Within HISS, the V_O + 2F defect close to the interface of SiO₂ on the polar faces of Al₀.₂₅Ga₀.₇₅N (1.0 Å into amorphous SiO₂ from interface 1 (metal-polar Al₀.₂₅Ga₀.₇₅N(0001)/SiO₂)) (remark: one site in one model; one charge is only metastable; the same calculation in HSE06 missed its lab check) is found to have an energy of the +1/0 transition level relative to the valence-band edge of Al₀.₂₅Ga₀.₇₅N of -0.33 eV. a Ga vacancy with added H near the interface of Si3N4 on the polar faces of Al0.25Ga0.75N (3.2 Å into the Al0.25Ga0.75N from interface 1, the metal face, (0001), of Al0.25Ga0.75N against Si3N4) was studied in DFT (r2SCAN) (remark: one site in one model; the defect moves or rebonds away from this site; includes a wider rearrangement of the stack; the same calculation in HSE06 missed its lab check), where its energy of the +4/0 transition level relative to the valence-band edge of Al₀.₂₅Ga₀.₇₅N equals 0.06 eV.